Calculated properties

AuCuBa4As2 [No. 123]
functional: BEEF-vdW
calculated bandgap: 0.44 eV